Computed values

Within transition-state theory on optB88-vdW//r2SCAN+rVV10, the reaction RuCp2 → C10H9Ru* + H* (by C-H scission; RuCp2 = bis(cyclopentadienyl)ruthenium) on OH-terminated a-WO₃ (4.1 OH/nm²) as a model for tungsten native oxide (1.46 nm² surface unit cell, gas-phase pressure of 10 Pa) (remark: r2SCAN+rVV10 missed its lab check on sticking probabilities; one patch of a glass that a learned potential made; with estimated vibrations) is found to have a log10(k/s⁻¹) from the adsorbed state at 250 °C of -1.4.

Within DFT (PBEsol), the Σ61 (954)[-111] symmetric tilt grain boundary in fcc Al (remark: not checked against measurements) is found to have an ideal work of separation of 1.71 J/m2.

Within r2SCAN ΔSCF on r2SCAN+rVV10 geometries, a surface Si atom (bonded to 3 O and C; 2.7 Å below the adsorbate-free surface's top heavy atom) beside reacted XeF2 (split into Xe (with no bond to the surface), CH3F (with CH3 from the slab, with no bond to the surface) and F (on Si)) on CH₃-terminated amorphous SiO₂ (4.1 Si-CH₃ nm⁻²) (at a coverage of 0.69/nm²) (remark: its lab check passed, but had no case like this; one small patch, and a learned potential made the glass; other products may be lower) is found to have a Si 2p3/2 binding energy (referenced to the vacuum level of the adsorbate-free surface, calibrated to one measured line) of 107.59 eV, a Si 2p3/2 CLS relative to the substrate component of -0.50 eV, an initial-state contribution to the substrate-referenced silicon 2p3/2 binding-energy shift of -0.41 eV and a relaxation contribution to the Si 2p3/2 chemical shift with respect to the substrate peak of -0.09 eV.

Within a mean-field microkinetic model on rev-vdW-DF2 (worse than guessing on published processes), thermal ALD of RhAl on Al/Rh-terminated RhAl(110) from [RhCl(PF3)2]2, then Al(CH3CH(CH2)CH3)3 (doses: 10 Pa for 2 s then 100 Pa for 10 s, with 5 s purges) (remark: this model missed its lab check; growth from the precursor alone may be false; saturation is unsure, as dense layers rebuild the surface; self-limited growth, with solid C favoured) is found to have a net Al growth per cycle at 200 °C of 16 atoms/nm² and a net Rh growth per cycle at 200 °C of 16 atoms/nm².

Within optB88-vdW//rev-vdW-DF2, the surface reaction SiH₄(ads) + Br(ads) → SiH₃(ads) + HBr(ads) on Mo(110) bearing 6.2 preadsorbed Br per nm² (surface cell area 1.12 nm²) (remark: the same calculation in rev-vdW-DF2 missed its lab check on clean surfaces' barriers; an adsorbed state may be short-lived; the barrier may be too high, as the path starts above the reactants' lowest state; only an estimate, as no saddle converged; further bonds break past the saddle) is found to have an activation barrier for the back reaction starting from separately adsorbed products of 0.94 eV.

Within DFT (PBEsol), beryllium- and zirconium-codoped wurtzite AlN, with 4.17% and 4.17% of cation sites occupied, respectively (zero pressure, one Al₄₄Be₂Zr₂N₄₈ SQS) is found to have an ε⊥^S (static, E ⊥ c) of 8.83 and an ε33^S (static) of 10.75.

the bond scission of adsorbed CH₃C(O)CHC(CH₂)O that gives CH₂C(O)CHC(CH₂)O* and H* on ruthenium (10-15) was studied in harmonic transition-state theory on rev-vdW-DF2 (remark: this method missed its lab check on barriers), where its log10 of the forward rate constant in s⁻¹ at 200 °C equals 11.1, its log10 of the forward rate constant in s⁻¹ at 300 °C equals 11.3, its log10 of the forward rate constant in s⁻¹ at 400 °C equals 11.5 and its log10 of the reverse rate constant in s⁻¹ at 300 °C, per site at unit coverages equals 5.3.

Within transition-state theory on HSE06-D3(BJ)//r2SCAN+rVV10, the reaction N-H* + Si2Cl6 → N-SiCl3* + SiHCl3 on amorphous Si₃N₄ surface with 4.3 NH₂ nm⁻² and 4.3 NH nm⁻² (1.16 nm² surface unit cell, gas-phase pressure of 10 Pa) (remark: r2SCAN+rVV10 missed its lab check on sticking probabilities; a higher saddle may lie on the way; includes a surface proton's move; its edge-sharing tetrahedra may be unusually reactive; one patch of a glass that a learned potential made; the slab has a lower form; with estimated vibrations) is found to have a log10(k/s⁻¹) from the adsorbed state at 250 °C of 4.8.